We ran LDA on cubic HfZn3 (Pm-3m, #221) and found that its elastic constant C44 is 86.45 GPa, its Poisson's ratio (Hill average) is 0.315, its longitudinal speed of sound in a polycrystal is 4.398 km/s, its transverse speed of sound in a polycrystal is 2.288 km/s and its elastic Debye temperature is 307.8 K.
When monoclinic CoIr2Ni (C2/m, #12) (uniaxially strained by +1.5% along [100], zero transverse strain) is calculated with PBEsol+DMFT, the computed band gap is 0.00 eV.
We ran PBEsol on trigonal As2Ga3N (P3m1, #156) ((10-10) biaxial strain, ε = -1.2%) and found that its volume is 18.5 Å³/atom.
We ran GFN1-xTB (tight binding) on orthorhombic Be4Se3Te (Amm2, #38) and found that its volume is 19.1 Å³/atom.
We ran PBEsol+DMFT on WC-type MoP ((11-20) biaxial strain, ε = -1.5%) and found that its largest lasting moment of a d shell in the paramagnet is 0.057 μB, its largest instantaneous moment of a d shell is 1.711 μB and its mass enhancement of the quasiparticles is 1.090.
We ran r2SCAN on hexagonal Rh (P63/mmc, #194) and found that its resistivity from phonons at 300 K (in the basal plane) is 8.252 μΩ cm, its resistivity from phonons at 300 K (along c) is 7.449 μΩ cm, its electron-phonon coupling constant λ is 0.453 and its electrons' mean free path at 300 K is 5.682 nm. Measurements on Rh (Fm-3m) find a resistivity of 4.5 μΩ cm (273 to 373 K), a resistivity of 4.51 μΩ cm (293 K, cold worked) and an electron–phonon coupling constant of 0.27 (empirical, from tunnelling, Tc and specific heat).
When FrAgF5 (C2/m) (+2% biaxial strain in the (010) plane) is calculated with r2SCAN, the longest distance from F to its first shell of neighbours is 2.100 Å and the strain normal to the (010) plane is -0.366 %.
When trigonal H2Lu2SSe (P-3m1, #164) is calculated with r2SCAN, the static permittivity is 16.1.